First-principles data

r2SCAN meta-GGA run on WN2 (tungsten dinitride) [Pn-3m, cubic] finished: crystal density = 8.83 g/cm³, cohesive energy Ec = 5.98 eV atom⁻¹ [lab value: WN2 (hexagonal): density = 7700 kg/m³]
r2SCAN meta-GGA run on ScGa4N5 [P3m1, trigonal] finished: crystal density = 5.73 g/cm³, energy relative to the most stable decomposition products = 33 meV/atom, cohesive energy Ec = 4.86 eV atom⁻¹, density of states at the Fermi level = 0.05 per eV per atom